Within r2SCAN, zircon LuVO4 (+1% [110] uniaxial strain, lateral dimensions fixed) is found to have a nearest-neighbor distance averaged over all atoms of 1.805 Å, a distance from vanadium to the closest atom in its first coordination shell of 1.713 Å and a maximum first-shell bond length around vanadium of 1.713 Å.

Within r2SCAN, ordered PdGe0.5Si0.5 (Pmc21, No. 26) (constrained to the Ni2GeSi lattice) is found to have a nearest-neighbor distance averaged over all atoms of 2.345 Å and a mean distance d_avg of the 10 nearest atoms from the Pd site of 2.519 Å.

NiCu6 (C2/m) (+1.5% uniaxial strain along [010], other dimensions held) was studied in r2SCAN, where its nearest-neighbor distance averaged over all atoms equals 2.503 Å, its distance from nickel to the closest atom in its first coordination shell equals 2.502 Å and its maximum first-shell bond length around nickel equals 2.555 Å.

Within PBEsol, Os2Fe4GaSn (Amm2) (+2.4% biaxial strain in the (010) plane, other dimensions held) is found to have a nearest-neighbor distance averaged over all atoms of 2.552 Å, a distance from osmium to the closest atom in its first coordination shell of 2.590 Å and a maximum first-shell bond length around osmium of 2.887 Å.